Calculated properties

At the PBE0-D3(BJ)/SMD//B3LYP-D4 level, the reaction of Si(NHSiH$_{3}$)$_{2}$(NH$_{2}$)-NHSiH$_{3}$ (SiN cluster model) with liquid water to break the Si-N bond (model with 3 extra explicit waters, reacting associatively in pure water) (remark: this method missed its lab check; the change with temperature is unreliable; ωB97M-V's Si-N barriers are far below those from measured etch rates) shows a log10 of the Eyring rate per bond in s⁻¹ (80 °C, in pure water) of -0.5 and a log10 of the Eyring rate per bond in s⁻¹ (160 °C, in pure water) of 0.3. At the ωB97M-V/C-PCM//B3LYP-D4 level, Ge–Ge bond scission in Ge(GeH$_{3}$)(OH)$_{2}$-GeH$_{3}$ (Ge cluster model) by aqueous OH⁻ in the presence of N(CH$_{3}$)$_{4}$⁺ (associative reaction path, 1 M etchant as a preformed complex, 3 added explicit waters) (remark: this method missed its lab check; the change with temperature is unreliable; ωB97M-V's barriers for Ge and SiGe are far above those from measured etch rates) shows a log10 of the Eyring rate per bond in s⁻¹ (80 °C, 1 mol/L of preassociated etchant) of 4.6. At the LC-ωPBE-D3(BJ)/SMD//B3LYP-D4 level, the aqueous oxidation of the Ga-P bond of GaCl2(H2O)-PH2 (a cluster model of GaP) by Br2 (3 further explicit waters, etchant at 1 mol/L, multistep oxidation) (remark: this method missed its lab check; the change with temperature is unreliable; the metal has fewer neighbors than in many solids, so may react far more easily than its film; the metal may hold too few waters; ωB97M-V's barriers on metals are below measured ones) shows a log10 of the Eyring rate per bond in s⁻¹ (80 °C, 1 mol/L of etchant) of 6.1. According to LC-ωPBE-D3(BJ)/SMD//B3LYP-D4, the reaction of the OH⁻ anion with GeCl(OH)$_{2}$–OGeH$_{3}$ (model compound for GeO$_{2}$) that cleaves the Ge–O linkage in water (3 additional explicit water molecules, 1 M etchant, associative mechanism) (remark: this method missed its lab check; the change with temperature is unreliable) has a log10 of the Eyring rate per bond in s⁻¹ (80 °C, 1 mol/L of etchant) of 4.2. At the LC-ωPBE-D3(BJ)/SMD//B3LYP-D4 level, the aqueous cleavage of the Si-O bond of Si(OH)3-OB(OH)2 (a cluster model of borosilicate glass) by HF2⁻ (3 further explicit waters, etchant at 1 mol/L, associative path) (remark: this method missed its lab check; the change with temperature is unreliable) shows a log10 of the Eyring rate per bond in s⁻¹ (80 °C, 1 mol/L of etchant) of 4.6. According to ωB97M-V/C-PCM//B3LYP-D4, the aqueous cleavage of the Si-N bond of Si(NH2)2F-NH2 (a cluster model of silicon nitride) by water (3 further explicit waters, in pure water, associative path) (remark: this method missed its lab check; the change with temperature is unreliable; ωB97M-V's Si-N barriers are far below those from measured etch rates) has a log10 of the Eyring rate per bond in s⁻¹ (80 °C, in pure water) of 0.6 and a log10 of the Eyring rate per bond in s⁻¹ (160 °C, in pure water) of 0.9. According to LC-ωPBE-D3(BJ)/SMD//B3LYP-D4, the aqueous HF + H$_{3}$PO$_{4}$ etch step that breaks the Si-O bond of the SiO$_{2}$ model cluster Si(OH)F$_{2}$-OSiH$_{3}$ (associative reaction path, 1 M etchant as a preformed complex, 3 added explicit waters) (remark: this method missed its lab check; the change with temperature is unreliable) has a log10 of the Eyring rate per bond in s⁻¹ (80 °C, 1 mol/L of preassociated etchant) of 4.4 and a log10 of the Eyring rate per bond in s⁻¹ (160 °C, 1 mol/L of preassociated etchant) of 4.0. At the ωB97M-V/C-PCM//B3LYP-D4 level, HF attack on a Si(OSiH$_{3}$)F$_{2}$-OSiH$_{3}$ cluster representing SiO$_{2}$ with Si–O bond rupture in aqueous medium (2 additional explicit water molecules, 1 M etchant, associative mechanism) (remark: this method missed its lab check; the change with temperature is unreliable; rough, as its top isn't a saddle) shows a log10 of the Eyring rate per bond in s⁻¹ (80 °C, 1 mol/L of etchant) of 2.2. At the LC-ωPBE-D3(BJ)/SMD//B3LYP-D4 level, the aqueous cleavage of the Si-H bond of Si(OSiH3)2(SiH3)-H (a cluster model of silicon's native oxide) by water (model with 3 extra explicit waters, reacting associatively in pure water) (remark: this method missed its lab check; the change with temperature is unreliable) shows a log10 of the Eyring rate per bond in s⁻¹ (80 °C, in pure water) of -2.8 and a log10 of the Eyring rate per bond in s⁻¹ (160 °C, in pure water) of -1.7. At the ωB97M-V/C-PCM//B3LYP-D4 level, the aqueous cleavage of the P-O bond of [PH(O)2-OCH2CH3]⁻ by acid hydrolysis with H3O⁺ (3 more waters included explicitly, 1 mol dm⁻³ etchant, proceeds directly with no adduct) (remark: this method missed its lab check; the change with temperature is unreliable) shows a log10 of the Eyring rate per bond in s⁻¹ (80 °C, 1 mol/L of etchant) of -1.9 and a log10 of the Eyring rate per bond in s⁻¹ (160 °C, 1 mol/L of etchant) of -0.4. At the r²SCAN-D4/SMD//B3LYP-D4 level, HF attack on a Si(OH)$_{3}$-SnH$_{3}$ cluster representing SiGeSn with Si–Sn bond rupture in aqueous medium (3 additional explicit water molecules, 1 M etchant, associative mechanism) (remark: this method missed its lab check; the change with temperature is unreliable) shows a log10 of the Eyring rate per bond in s⁻¹ (80 °C, 1 mol/L of etchant) of 4.1. According to PBE0-D3(BJ)/SMD//B3LYP-D4, the aqueous-phase Si-Si bond-breaking reaction of OH⁻ with the SiH-Si dimer of a nine-atom Si(100) cage saturated with hydrogen (a cluster model of silicon) (3 additional explicit water molecules, 1 M etchant, associative mechanism) (remark: this method missed its lab check; the change with temperature is unreliable) has a log10 of the Eyring rate per bond in s⁻¹ (80 °C, 1 mol/L of etchant) of 3.4. According to LC-ωPBE-D3(BJ)/SMD//B3LYP-D4, F⁻-induced scission of the Si-Cl bond of the halogen-etched Si model cluster Si(SiH$_{3}$)$_{3}$-Cl in water (4 additional explicit water molecules, 1 M etchant, associative mechanism) (remark: this method missed its lab check; the change with temperature is unreliable; rough, as its top isn't a saddle) has a log10 of the Eyring rate per bond in s⁻¹ (80 °C, 1 mol/L of etchant) of 6.3. According to r²SCAN-D4/SMD//B3LYP-D4, the aqueous cleavage of the Si-N bond of SiF3-NH2 (a cluster model of silicon nitride) by F⁻ (3 further explicit waters, etchant at 1 mol/L, associative path) (remark: this method missed its lab check; the change with temperature is unreliable; rough, as its top isn't a saddle; ωB97M-V's Si-N barriers are far below those from measured etch rates) has a log10 of the Eyring rate per bond in s⁻¹ (80 °C, 1 mol/L of etchant) of 6.4. According to LC-ωPBE-D3(BJ)/SMD//B3LYP-D4, the rupture of the Si–N linkage upon HF$_{2}$⁻ attack on Si(OH)$_{2}$F–NHSiH$_{3}$ (a molecular model of silicon nitride) in aqueous media (3 additional explicit water molecules, 1 M etchant, associative mechanism) (remark: this method missed its lab check; the change with temperature is unreliable; ωB97M-V's Si-N barriers are far below those from measured etch rates) has a log10 of the Eyring rate per bond in s⁻¹ (80 °C, 1 mol/L of etchant) of 5.1. At the r²SCAN-D4/SMD//B3LYP-D4 level, the aqueous etch step in which water breaks the Ge-O bond of Ge(OH)$_{3}$-OSiH$_{3}$ (cluster model for SiGe oxide) (model with 3 extra explicit waters, reacting associatively in pure water) (remark: this method missed its lab check; the change with temperature is unreliable) shows a log10 of the Eyring rate per bond in s⁻¹ (80 °C, in pure water) of 5.9 and a log10 of the Eyring rate per bond in s⁻¹ (160 °C, in pure water) of 5.5. At the r²SCAN-D4/SMD//B3LYP-D4 level, the aqueous cleavage of the Si-Si bond of SiH2(SiH3)-SiH3 (a cluster model of silicon) by HF with H3O⁺ (3 further explicit waters, etchant at 1 mol/L, its parts already together, direct path with no adduct) (remark: this method missed its lab check; the change with temperature is unreliable) shows a log10 of the Eyring rate per bond in s⁻¹ (80 °C, 1 mol/L of preassociated etchant) of -9.1. According to ωB97M-V/C-PCM//B3LYP-D4, F⁻ attack on Ge(OH)$_{3}$-Cl in water with cleavage of the Ge–Cl bond (3 additional explicit water molecules, 1 M etchant, associative mechanism) (remark: this method missed its lab check; the change with temperature is unreliable) has a log10 of the Eyring rate per bond in s⁻¹ (80 °C, 1 mol/L of etchant) of 10.0. At the PBE0-D3(BJ)/SMD//B3LYP-D4 level, the aqueous oxidation of the Si-Si bond of Si(SiH3)F2-SiH3 (a cluster model of silicon) by Cl2 (3 further explicit waters, etchant at 1 mol/L, multistep oxidation) (remark: this method missed its lab check; the change with temperature is unreliable) shows a log10 of the Eyring rate per bond in s⁻¹ (80 °C, 1 mol/L of etchant) of 1.6. At the LC-ωPBE-D3(BJ)/SMD//B3LYP-D4 level, Ge–Si bond cleavage in Ge(OH)$_{2}$F-SiH$_{3}$ (a cluster model of SiGe) by F⁻ in aqueous solution (3 additional explicit water molecules, 1 M etchant, associative mechanism) (remark: this method missed its lab check; the change with temperature is unreliable; B3LYP-D4 and ωB97M-V disagree, so the saddle may be misplaced; ωB97M-V's barriers for Ge and SiGe are far above those from measured etch rates) shows a log10 of the Eyring rate per bond in s⁻¹ (80 °C, 1 mol/L of etchant) of -14.5. According to LC-ωPBE-D3(BJ)/SMD//B3LYP-D4, the aqueous oxidation of the Si-H bond of Si(BH3⁻)(SiH3)(OH)-H (a cluster model of silicon with boron) by HO2⁻ (multistep oxidation in 1 M etchant with 3 extra explicit solvent waters) (remark: this method missed its lab check; the change with temperature is unreliable; continuum solvation is poor at so high a charge) has a log10 of the Eyring rate per bond in s⁻¹ (80 °C, 1 mol/L of etchant) of -5.9. According to ωB97M-V/C-PCM//B3LYP-D4, the hydrolysis of the Si–Cl bond of SiCl$_{3}$-Cl in water (model with 3 extra explicit waters, reacting associatively in pure water) (remark: this method missed its lab check; the change with temperature is unreliable) has a log10 of the Eyring rate per bond in s⁻¹ (80 °C, in pure water) of 4.6 and a log10 of the Eyring rate per bond in s⁻¹ (160 °C, in pure water) of 4.8. According to DLPNO-CCSD(T)/CBS//B3LYP-D4 plus ωB97M-V/SMD solvation, the aqueous cleavage of the B-N bond of B(OH)2-NHSiH3 (a cluster model of SiBN) by HF2⁻ (3 further explicit waters, etchant at 1 mol/L, associative path) (remark: this method missed its lab check; the change with temperature is unreliable) has a log10 of the Eyring rate per bond in s⁻¹ (80 °C, 1 mol/L of etchant) of 0.6. According to LC-ωPBE-D3(BJ)/SMD//B3LYP-D4, the aqueous cleavage of the Ge-H bond of GeH(SiH3)F-H (a cluster model of SiGe) by HF (3 further explicit waters, etchant at 1 mol/L, associative path) (remark: this method missed its lab check; the change with temperature is unreliable; ωB97M-V's barriers for Ge and SiGe are far above those from measured etch rates) has a log10 of the Eyring rate per bond in s⁻¹ (80 °C, 1 mol/L of etchant) of -7.5. At the r²SCAN-D4/SMD//B3LYP-D4 level, the splitting of the Si–N linkage of Si(OSiH$_{3}$)$_{3}$-NHSiH$_{3}$ (a molecular model of silicon oxynitride) by the OH⁻ anion in aqueous media (3 additional explicit water molecules, 1 M etchant, associative mechanism) (remark: this method missed its lab check; the change with temperature is unreliable; ωB97M-V's Si-N barriers are far below those from measured etch rates) shows a log10 of the Eyring rate per bond in s⁻¹ (80 °C, 1 mol/L of etchant) of 5.4. At the r²SCAN-D4/SMD//B3LYP-D4 level, H$_{3}$PO$_{4}$ attack on an Al(OH)$_{2}$(H$_{2}$O)-OAl(OH)$_{2}$(H$_{2}$O) cluster representing Al$_{2}$O$_{3}$ with Al–O bond rupture in aqueous medium (microsolvated by 3 extra waters, 1 mol/L etchant, metal binds the entering ligand first) (remark: this method missed its lab check; the change with temperature is unreliable; the metal has fewer neighbors than in many solids, so may react far more easily than its film; the metal may hold too few waters; ωB97M-V's barriers on metals are below measured ones; forms with a further bridge, which can be much lower, were left out) shows a log10 of the Eyring rate per bond in s⁻¹ (80 °C, 1 mol/L of etchant) of 5.7 and a log10 of the Eyring rate per bond in s⁻¹ (160 °C, 1 mol/L of etchant) of 7.1. According to PBE0-D3(BJ)/SMD//B3LYP-D4, Ge–Si bond cleavage in GeH$_{3}$-SiH$_{3}$ (a cluster model of SiGe) by F⁻ in aqueous solution (3 more waters included explicitly, 1 mol dm⁻³ etchant, proceeds directly with no adduct) (remark: this method missed its lab check; the change with temperature is unreliable; ωB97M-V's barriers for Ge and SiGe are far above those from measured etch rates) has a log10 of the Eyring rate per bond in s⁻¹ (80 °C, 1 mol/L of etchant) of -12.7. According to LC-ωPBE-D3(BJ)/SMD//B3LYP-D4, aqueous silicon–hydrogen bond oxidation in the Si(SiH$_{3}$)$_{3}$–H cluster model of Si with ClO⁻ as the oxidant (multistep oxidation in 1 M etchant with 3 extra explicit solvent waters) (remark: this method missed its lab check; the change with temperature is unreliable) has a log10 of the Eyring rate per bond in s⁻¹ (80 °C, 1 mol/L of etchant) of -7.0. According to r²SCAN-D4/SMD//B3LYP-D4, low-k OSG Si-O scission by HF with H$_{3}$PO$_{4}$ (aqueous, cluster model Si(OSiH$_{3}$)$_{2}$(CH$_{3}$)-OSiH$_{3}$) (associative reaction path, 1 M etchant as a preformed complex, 3 added explicit waters) (remark: this method missed its lab check; the change with temperature is unreliable) has a log10 of the Eyring rate per bond in s⁻¹ (80 °C, 1 mol/L of preassociated etchant) of 0.3 and a log10 of the Eyring rate per bond in s⁻¹ (160 °C, 1 mol/L of preassociated etchant) of 0.7. At the ωB97M-V/C-PCM//B3LYP-D4 level, the aqueous cleavage of the Si-N bond of SiF3-N(SiH3)2 (a cluster model of silicon nitride) by water (helped by NH4⁺) (3 additional explicit water molecules, 1 M etchant, associative mechanism) (remark: this method missed its lab check; the change with temperature is unreliable; ωB97M-V's Si-N barriers are far below those from measured etch rates) shows a log10 of the Eyring rate per bond in s⁻¹ (80 °C, 1 mol/L of etchant) of 3.0. At the LC-ωPBE-D3(BJ)/SMD//B3LYP-D4 level, the Si-C bond-breaking step in wet etching of low-k SiCOH (modeled by the Si(OSiH$_{3}$)$_{2}$(OH)-CH$_{3}$ cluster) by HF in water (3 additional explicit water molecules, 1 M etchant, associative mechanism) (remark: this method missed its lab check; the change with temperature is unreliable) shows a log10 of the Eyring rate per bond in s⁻¹ (80 °C, 1 mol/L of etchant) of -14.7. According to r²SCAN-D4/SMD//B3LYP-D4, the H$_{2}$SO$_{4}$-aided reaction of Si(NH$_{2}$)$_{2}$F-NHSiH$_{3}$ (SiN cluster model) with liquid water to break the Si-N bond (associative reaction path, 1 M etchant as a preformed complex, 3 added explicit waters) (remark: this method missed its lab check; the change with temperature is unreliable; probably overstates the barrier, as another protonated group would leave first; ωB97M-V's Si-N barriers are far below those from measured etch rates) has a log10 of the Eyring rate per bond in s⁻¹ (80 °C, 1 mol/L of preassociated etchant) of 2.4 and a log10 of the Eyring rate per bond in s⁻¹ (160 °C, 1 mol/L of preassociated etchant) of 4.4.